First-principles data

According to r²SCAN on r²SCAN+rVV10 geometries, an F atom (bonded to Ir of the surface; one of 2 alike) of reacted F2 (split into 2 × F (on Ir)) on clean Ir(111) surface (coverage 0.98 per nm²) (remark: other products may be lower) has a Bader charge on F in the ground state of -0.56 e, a Bader charge on F in the core-hole state, including the charge of the hole of 0.01 e and an adsorbate's uptake of Bader electrons in response to core ionisation (overstates the charge transfer) of 0.47.
According to optB88-vdW//r²SCAN+rVV10, the reaction Mo(PhEt)2 → C16H19Mo* + H* (by C-H scission; Mo(PhEt)2 = bis(ethylbenzene)molybdenum) at a full inhibitor layer of aniline (bound by aniline → C6H6N* + ½ H2; 2.6 per nm²) on clean Mo(110) surface (1.54 nm² cell) (remark: not checked against measurements; a spectator ligand has slipped on or left its metal; a structure isn't fully relaxed; other bonds change too; the inhibitors move aside, over an unknown barrier) has a ΔE, separated reactants → adsorbed products of -0.32 eV.
According to r²SCAN+rVV10, an antipolar o-ZrO$_2$ (011) film (Pbca, freestanding, 8 cation layers thick) (indexed on a 10.1 × 5.3 × 5.1 Å cell, with 3 H2O taken up on each face per 74 Å² cell) (remark: this method missed its lab check) has an E$_{surf}$ (mean of both faces, relative to the crystal and free H2O at 0 K) of 0.67 J/m² and an E$_{ads}$ per H$_2$O on the clean slab (negative if exothermic) of -1.969 eV.
At the DD-PBE0 on HSE06 geometries level, Co$_\text{i}$ in monoclinic hafnium dioxide (space group P2$_1$/c, #14) (charge +3, spin 1, about Ci symmetry, nucleus: Co with 4 O at 1.82 to 1.84 Å and 2 Hf at 2.59 Å, part of the defect and with the most spin) (remark: transition-metal guests' couplings missed their lab check; the orbital term is left out, and may be large) shows an isotropic hyperfine coupling constant of ⁵⁹Co of 78.2 MHz and an axial hyperfine interaction constant b for Co-59 (A∥ = a + 2b) of -31.3 MHz.
At the PBEsol level, S at the Σ19 (331)[1-10] symmetric tilt grain boundary in fcc Cu (one solute atom per 1.11 nm²) (remark: the same calculation in r2SCAN missed its lab check) shows an impurity segregation energy from substitutional solution in bulk copper, energetically most favourable site (negative if bound) of -0.63 eV.
At the r2SCAN level, interstitial fluorine in amorphous In$_2$O$_3$ (charge -1, as a fluoride ion, with F bonded to In at 2.20 Å, In at 2.23 Å, In at 2.25 Å) (remark: a learned potential made the glass) shows a highest harmonic wavenumber of the defect with the host atoms frozen of 411 cm⁻¹ and a net Bader charge of that fluorine atom of -0.80 e.
At the r²SCAN+rVV10 on rescaled rev-vdW-DF2 geometries level, interstitial Cl in the subsurface of Al-terminated RuAl(100) (1.4 Cl atoms/nm², most stable site up to 2.15 Å deep) (remark: the same calculation in rev-vdW-DF2 missed its lab check on pure metals; a host atom moved far off its site) shows a ΔE$_{abs}$ = E(host + Cl) + ½ E(H$_2$, gas) − E(host) − E(HCl, gas) of 5.28 eV and a relative energy vs. surface Cl of 7.30 eV.
At the HSE06 on r²SCAN geometries level, an In atom (bonded to 4 O at 2.06 to 2.10 Å) in amorphous mixed oxide of indium, gallium and zinc in the atomic proportions 3:2:1 (defect-free, quenched sample 2) (remark: such values missed their lab check, which had only other elements; a learned potential made the glass) shows a C_Q(¹¹⁵In) of 254 MHz.
At the HSE06 on r²SCAN geometries level, a Ga atom (bonded to 4 O; 2.46 Å from the defect) at interstitial H (charge +1; as a hydroxyl; nearest metals Ga at 2.5 Å, Ga at 2.6 Å, In at 2.6 Å, In at 2.7 Å and In at 2.7 Å) in amorphous InGaZnO4 (cooled at 3 K/ps) (remark: such values missed their lab check; a learned potential made the glass) shows a NQCC C_Q for Ga-71 of 15.6 MHz.
According to ωB97X-D3(BJ), gaseous RuOCl3⁺ (triplet, cation of: trichlorooxoruthenium) has a ZPVE of 0.210 eV, an ω$_{min}$ (harmonic) of 118 cm⁻¹ and a highest harmonic vibrational frequency of 1074 cm⁻¹.
At the B2GP-PLYP-D3(BJ)//ωB97X-D3(BJ) level, the gas-phase dissociation InH3(OMe2) → InH3 + Me2O (remark: not checked against measurements) shows a bond dissociation energy at 0 K of 0.61 eV.
According to PBEsol, ZrO$_2$:Sm (Pca2₁, 6.25% cation-site substitution, 1.56% of O sites vacant for charge balance) (stress-free, one quasi-random Zr30Sm2O63 cell, single domain, axis 1 the long one and 3 along the polarization as counted from fluorite) (remark: not checked against measurements) has an elastic modulus C11 of 341 GPa, an elastic modulus C22 of 355 GPa, an elastic modulus C33 of 349 GPa, an elastic modulus C23 of 121 GPa, an elastic modulus C13 of 111 GPa and an elastic modulus C12 of 140 GPa.
According to r²SCAN+rVV10, the reaction OH* + BuSH → SBu* + H2O (BuSH = butanethiol) on amorphous MoO3 with 4.1 OH per nm² (a model of molybdenum's native oxide) (1.46 nm² cell) (remark: this method missed its lab check on barriers; one patch of a glass that a learned potential made) has an activation energy E$_a$ referenced to the adsorbed state of 1.01 eV and a transition-state energy relative to the separated reactants of 0.12 eV.
According to r²SCAN+rVV10, the band of the O-H stretch of hydrogen-bonded OH bonded to Si (the 2nd highest in wavenumber of 3 such; one mode per cell) at the reacting site before the step O-H* + HfCl4 → O-HfCl3* + HCl on a-SiO$_2$ with 4.1 surface OH sites per nm² (1.5 nm² cell) (remark: not checked against measurements; one small patch, and a learned potential made the glass) has an out-of-plane IR intensity per cell of 0.2 km/mol.
According to rev-vdW-DF2, the surface-bound B atom on the Si-terminated TaSi$_2$(10$\bar{1}$2) slab (1.0 B atoms/nm², most stable site) has a height h of B above the top atoms of the bare surface of -0.32 Å, a shortest d(B–Si) of 1.98 Å and a Bader charge on B of -1.62 e.
According to harmonic transition-state theory on RPBE//rev-vdW-DF2, the reaction HBr* → Br* + H* on Si-terminated C54-TiSi2(111) precovered with 18.4 Si per nm² (1.36 nm² cell) (remark: the surface itself rearranges; the layer rearranges into a lower form than its reference; an adsorbed state may be short-lived; the layer is metastable; a lower path, on which other bonds change too, may exist) has a log10(k$_f$/s⁻¹) at 200 °C of 8.6, a log10(k$_f$/s⁻¹) at 300 °C of 9.2, a log10(k$_f$/s⁻¹) at 400 °C of 9.6 and a log₁₀(k_−1/s⁻¹), reverse step, per site with θ = 1 for each reacting adsorbate, T = 300 °C of -5.9.